free-standing (0001) film of 4 cation layers cut from hexagonal (P-3m1) La2O3, indexed on a 3.9 × 3.9 × 6.1 Å cell, 2×2 supercell, 1 × (3 O replaced by 2 N) on each face per 53 Å² cell | r2SCAN+rVV10 (remark: not checked against measurements; the k-mesh can miss a band edge) | E_vac − E_CBM(bulk) averaged over both faces: 1.13 eV
amorphous oxide with a metal composition of In:Ga:Zn = 1:4:1, O atom (bonded to 2 In and 1 Ga; to 3 In and 1 Ga without the defect; 2.58 Å from the defect) at interstitial H (charge -1; as a hydroxyl; nearest metals Ga at 2.5 Å, Zn at 2.7 Å, In at 2.7 Å, Ga at 3.0 Å and In at 3.0 Å) | LAK on r2SCAN geometries (remark: such values missed their lab check; a learned potential made the glass; it may ionize in a larger cell; metals trap two of the electrons, and in HSE06 such forms are almost never as stable as charge +1; includes a lasting rearrangement of the glass) | ¹⁷O C_Q: 3.68 MHz
cubic Y2O3 (Ia-3), F on O's site next to Si on Y's site, charge -1, C1 symmetry, local vibrational mode: the highest of 2, mainly a stretch of O-Si | r²SCAN (remark: its lab check passed, but had no case like this) | harmonic vibrational frequency shift on substituting ³⁰Si for the defect's ²⁸Si: -7.2 1/cm | ¹⁶O → ¹⁸O isotope shift of the harmonic frequency for an O atom 1.71 Å from the defect Si atom: -23.8 1/cm
SiHI2 adsorbed on a silicon-terminated TaSi2(10-12) slab precovered with 9.2 chlorine atoms per nm², slab area 1.53 × 10⁻¹⁴ cm² per cell | optB88-vdW//rev-vdW-DF2 (remark: the same calculation in rev-vdW-DF2 missed its lab check on clean surfaces; the surface itself rearranges; the layer rearranges into a higher form than its reference, and a lower one may exist; an adsorbed state may be short-lived; the layer has a lower arrangement that the search missed; may include a further rebuilding of the surface; the layer is metastable) | E_ads − E_ads(clean surface), positive if weaker: 1.66 eV
product complex of the gas-phase protolysis NbCp(CO)4 + HCl → NbCl(CO)4 + CpH, total electron spin 0 | PBE0-D3(BJ)//ωB97X-D3(BJ) (remark: not checked against measurements) | ΔH_298 with respect to the isolated reactants: 80.3 kJ/mol
IrO2 (P42/mnm), rutile structure, uniaxial tensile stress along [001] | PBEsol | true tensile stress at 1% strain: 5.21 GPa | true tensile stress at 2.5% strain: 13.2 GPa | true tensile stress at 5% strain: 26.4 GPa | true tensile stress at 7.5% strain: 38.8 GPa | true tensile stress at 10% strain: 49.7 GPa | true tensile stress at 12.5% strain: 56.1 GPa
VN (P-6m2), Cd migration by the interstitial mechanism | r²SCAN | cadmium Bader net charge in the minimum-energy state: 0.62 e | local magnetic moment on Cd in the most stable configuration: 0 μ_B | ground-state relaxation volume: 28.1 Å^3 | minimum Cd-N distance in the ground state: 2.07 Å | minimum Cd-V distance in the ground state: 2.17 Å
isolated Co atom on Cu(111) precovered with 1/4 monolayer of O | RPBE (remark: not checked against measurements; the search for paths was incomplete; the adatom is metastable, as it's lower once it enters or rearranges the surface; the added element's arrangement is assumed) | hopping barrier along the easiest diffusion direction: 0.597 eV